compound	functional	remark	reaction energy relative to isolated adsorbed species, without coadsorbate interactions [eV]
surface step Ru(OH)* + H* → Ru* + H₂O* on a Ru(101̄5) surface	r2SCAN+rVV10//rev-vdW-DF2	this method puts whole depositions too far uphill	0.86